Ru2Si (Pnma, No. 62), self-supporting film (orientation (001), thickness 0.99 nm), 16-atomic-layer slab, Si-terminated on both sides, unrelaxed spacing of 0.24 Å to the subsurface Ru layer by PBEsol on rescaled r²SCAN geometries (remark: not checked against measurements) → E − E_bulk per atom (0 K, μ of excess atoms set to that of diamond-cubic Si) 0.337 eV per atom, 0 K surface excess energy per nominal area with a diamond-cubic silicon reservoir for off-stoichiometric atoms 2.06 J/m²
Mo (Im-3m), free-standing 0.73 nm thick (111) film, 8 atomic layers by PBEsol on rescaled r²SCAN geometries (remark: not checked against measurements) → energy ΔE above the bulk crystalline phase (T = 0 K) 0.918 eV per atom, excess energy per unit nominal surface area at 0 K 3.47 J/m²
Ag (Fm-3m), free-standing 0.47 nm diameter [111] nanowire, 7 atoms per repeat by PBEsol on rescaled r²SCAN geometries (remark: not checked against measurements; run without spin, though it may be magnetic) → energy ΔE above the bulk crystalline phase (T = 0 K) 1.207 eV per atom, excess energy per unit nominal surface area at 0 K 1.34 J/m²
Cu (Fm-3m), free-standing 0.89 nm thick (100) film, 5 atomic layers by RPBE on rescaled r²SCAN geometries (remark: not checked against measurements) → energy ΔE above the bulk crystalline phase (T = 0 K) 0.205 eV per atom, excess energy per unit nominal surface area at 0 K 1.21 J/m²
CoSi2 (Fm-3m, No. 225), self-supporting film (orientation (111), thickness 2.45 nm), 24-atomic-layer slab, Si-terminated on both sides, unrelaxed spacing of 0.77 Å to the subsurface Co layer by RPBE on rescaled r²SCAN geometries (remark: not checked against measurements) → energy ΔE above the bulk crystalline phase (T = 0 K) 0.087 eV per atom, excess energy per unit nominal surface area at 0 K 1.33 J/m²
Pt (Fm-3m, No. 225), free-standing wire, 0.74 nm across and running along [110],, 8 atoms per period by RPBE on rescaled PBEsol geometries (remark: not checked against measurements) → energy ΔE above the bulk crystalline phase (T = 0 K) 0.847 eV per atom, excess energy per unit nominal surface area at 0 K 1.62 J/m²
AlNi (Pm-3m, No. 221), free-standing wire, 1.46 nm across and running along [110],, 58-atom Al29Ni29 repeat unit by PBEsol on rescaled r²SCAN geometries (remark: not checked against measurements) → energy ΔE above the bulk crystalline phase (T = 0 K) 0.469 eV per atom, excess energy per unit nominal surface area at 0 K 2.34 J/m²
TiN (Fm-3m), free-standing 0.85 nm thick (100) film, 4 atomic layers by r2SCAN (remark: not checked against measurements) → energy ΔE above the bulk crystalline phase (T = 0 K) 0.216 eV per atom, excess energy per unit nominal surface area at 0 K 1.54 J/m²
TiSi2 (Fddd, No. 70), self-supporting film (orientation (010), thickness 0.41 nm), a < b < c, 6 atomic layers thick, both surfaces Si-terminated, cut 0.72 Å above the next Ti plane by RPBE on rescaled r²SCAN geometries (remark: not checked against measurements; partly reconstructed from the ideal cut) → energy ΔE above the bulk crystalline phase (T = 0 K) 0.661 eV per atom, excess energy per unit nominal surface area at 0 K 1.53 J/m²
W (Im-3m, No. 229), self-supporting film (orientation (110), thickness 0.67 nm), 3 monolayers by r2SCAN (remark: not checked against measurements) → energy ΔE above the bulk crystalline phase (T = 0 K) 1.069 eV per atom, excess energy per unit nominal surface area at 0 K 3.61 J/m²
NbP (I41md), free-standing 0.78 nm diameter [100] nanowire, 10 atoms per repeat, as Nb5P5 by RPBE on rescaled r²SCAN geometries (remark: not checked against measurements) → energy ΔE above the bulk crystalline phase (T = 0 K) 0.891 eV per atom, excess energy per unit nominal surface area at 0 K 1.72 J/m²
NbAs (I41md, No. 109), self-supporting film (orientation (001), thickness 1.77 nm), asymmetric slab of 12 atomic layers, Nb-terminated top surface by RPBE on rescaled r²SCAN geometries (remark: not checked against measurements) → energy ΔE above the bulk crystalline phase (T = 0 K) 0.218 eV per atom, excess energy per unit nominal surface area at 0 K 1.72 J/m²